Computed values

HSE06 hybrid DFT predicts that interstitial Mn in monoclinic ZrO2 (space group P21/c) has a shortest Mn–O separation, defect charge +5 of 1.81 Å, a shortest Mn–O separation, defect charge +4 of 1.81 Å, a shortest Mn–O separation, defect charge +3 of 1.84 Å, a shortest Mn–O separation, defect charge +2 of 1.89 Å, a shortest Mn–O separation, defect charge +1 of 2.03 Å and a shortest Mn–O separation, defect charge 0 of 2.04 Å.